Simulation summary

DFT (PBE) gives BaSrZr2O6 (space group P4/mmm) a density ρ of 5.636 g/cm3, a mean NN distance of 2.266 Å, a length of lattice vector a of 4.201 Å, a lattice parameter c of 8.402 Å and an average of the 6 shortest interatomic distances from the Zr site of 2.101 Å. DFT (PBE) predicts that ordered Ga$_{0.5}$Al$_{1.5}$O$_{3}$ (space group Cm) (biaxially strained by +1% in the (100) plane) has a largest Ga–ligand distance in the first coordination shell of 2.106 Å and an out-of-plane strain ε$_{⊥}$ for the (100) orientation of -1.096 %. DFT (PBE) gives ordered W$_{0.875}$Mo$_{0.125}$ (space group C2/m) (biaxially strained by +1% in the (001) plane) a density of states within about 0.2 eV of the Fermi energy of 0.497 states/eV per atom, a strain-induced change in total energy of 4.805 meV/atom and a half-trace of the in-plane stress tensor (compression negative) of 5.032 GPa. DFT (PBEsol) gives Mn6AgNi (space group P4/mmm) (remark: doubtful) a density ρ of 9.230 g/cm3, a mean NN distance of 2.445 Å, a length of lattice vector a of 3.532 Å, a lattice parameter c of 7.156 Å and an average of the 12 shortest interatomic distances from the Ag site of 2.568 Å.